Simulation summary

Within RPBE//rev-vdW-DF2, the reaction N2H4* → 2 NH2* on Ru(0001) precovered with 1.9 (Cp) per nm² (1.59 nm² cell) (remark: not checked against measurements) is found to have an energy change of the surface reaction, each species adsorbed on its own of -1.83 eV.